The (C_O + Ta_Zr) complex in monoclinic zirconium dioxide (charge 0, spin 1/2, on the O site with 4 Zr at a mean 2.21 Å, about C1 symmetry, nucleus: O with 3 Zr at 2.15 to 2.30 Å and 1 Ta at 2.28 Å, 2.63 Å from the atom with the most spin) was studied in HSE06 hybrid DFT (remark: this charge is never the stable one), where its isotropic ¹⁷O hyperfine coupling a equals -15.5 MHz, its axial ¹⁷O hyperfine coupling b (A∥ = a + 2b) equals -4.66 MHz, its quadrupole coupling eQVzz/h of ¹⁷O equals -1.61 MHz, its field-gradient asymmetry η equals 0.39, its net spin on the atom (in its Voronoi cell) equals 0.030 electrons and its net s spin on the atom (in its PAW sphere) equals 0.002 electrons.
Within PBEsol on HSE06 geometries, the (Ta_Hf + Y_Hf) complex in monoclinic hafnia (charge +1, spin 1/2, about C1 symmetry, nucleus: O with 3 Hf at 2.06 to 2.17 Å, 2.6 Å from the atom with the most spin) is found to have an isotropic ¹⁷O hyperfine coupling a of -10.6 MHz, an axial ¹⁷O hyperfine coupling b (A∥ = a + 2b) of -18.9 MHz, a quadrupole coupling eQVzz/h of ¹⁷O of -1.67 MHz and a net spin on the atom (in its Voronoi cell) of 0.122 electrons.